Na₂SnGeS₃ in No. 8
functional: r²SCAN
formation enthalpy: -0.83 eV/atom

Pd₆SiSe₂ in No. 189
functional: GGA-PBEsol
formation enthalpy: -0.44 eV/atom

CaHf₃C₂N₂ in No. 166
functional: r²SCAN
formation enthalpy: -1.43 eV/atom

Sc₂SnSe₄ in No. 166
functional: r²SCAN+rVV10
formation enthalpy: -1.45 eV/atom